First-principles data

Compound, Space group, Case, Functional, Remark, Result
RhIr₅Si₄, C2/m, -, r²SCAN, -, formation energy -0.71 eV per atom
HfS, P6₃mc, -, MACE-MPA-0 (machine-learned potential), -, energy relative to the P-6m2 structure 401.4 meV/atom
YBaB₂O₆, R3̄, -, HISS, -, volume 14.3 Å³ per atom
InCo₂Hf, Fm3̄m, -, r²SCAN, -, density 11.39 g/cm³; mean distance to the nearest neighbour 2.690 Å; lattice constant a 6.212 Å; mean distance from the Hf site to its 8 nearest neighbours 2.690 Å
Al₂Ga₃InP₆, P3m1, -, PBEsol, without LO-TO splitting, highest zone-center phonon 453 cm⁻¹
Zn₅CuY, P4/mmm, -, r²SCAN, -, density 6.615 g/cm³; mean distance to the nearest neighbour 2.618 Å; lattice constant a 4.251 Å; lattice constant c 6.660 Å; mean distance from the Zn site to its first shell of neighbours 2.875 Å
CdPbSrO₂Cl₂, Cm, -, r²SCAN, -, formation energy -1.93 eV per atom
GaTlPAs, R3m, same cell size and shape as InGaPAs, WC, -, density of states within about 0.2 eV of the Fermi level 0.030 states/eV per atom
GaSiCN, P3m1, -, MS2, -, volume 11.0 Å³ per atom
Fe₄NiCo₃, Im3̄m, -, HSE06, without LO-TO splitting, highest zone-center phonon 300 cm⁻¹
W₂BaO₆, C2/m, -, HSE06, -, lattice constant a 5.091 Å; lattice constant b 8.858 Å; lattice constant c 6.040 Å; density 7.355 g/cm³; mean distance to the nearest neighbour 1.980 Å; β of the conventional cell 94.89 °
AgAlS2, R-3m, -, PET-MAD-S 1.6 (machine-learned potential), -, formation energy -0.87 eV per atom
Zn4HgSeTe4, I-4, -, Stillinger-Weber (force field), -, lowest optical phonon at the zone centre (negative if imaginary) 71.58 cm⁻¹
HfSeH₂, R3m, -, PBEsol, -, lowest optical phonon at the zone centre (negative if imaginary) 171.0 cm⁻¹
CsSbN, C2/m, -, HSE06, doubtful: it relaxed to a cell whose proportions differ from the given one's by over 8%, calculated band gap 0.00 eV
Y2CoRu3P4, C222, +2% biaxial strain in the (001) plane, r²SCAN, without LO-TO splitting, highest zone-center phonon 408 cm⁻¹
Co₃WTi₄, P4/mmm, -, r²SCAN, -, lattice constant a 3.035 Å; lattice constant c 11.88 Å; density 8.381 g/cm³; mean distance to the nearest neighbour 2.589 Å
GaAgAu₅, P4/mmm, -, r2SCAN+rVV10, doubtful, density of states within about 0.2 eV of the Fermi level 0.325 states/eV per atom
ordered Hf₀.₅Zr₀.₅VGe, I4mm, -, HSE06, -, elastic constant C33 326.0 GPa; elastic constant C44 107.9 GPa; Poisson's ratio (Hill average) 0.272
Co₃Si, Pm3̄m, biaxially strained by +1.5% in the (111) plane, AM05, -, magnetic moment 0.30 μB per atom
AuIn2SbTe2, I-4m2, -, CAM-B3LYP, -, volume 34.0 Å³ per atom
cubic perovskite MoBaO₃, Pm3̄m, under uniaxial strain of +0.5% in the [001] direction, PET-OMat-S (machine-learned potential), -, "energy relative to the unstrained cell 0.186 meV/atom; uniaxial stress, positive in tension 0.654 GPa"
PtRu, Pmma, same cell size and shape as FePt, AM05+SOC, -, density of states within about 0.4 eV of the Fermi level 1.368 states/eV per atom
SnHf₂SSe₅, Cm, -, r2SCAN+D3(BJ), -, formation energy -1.17 eV per atom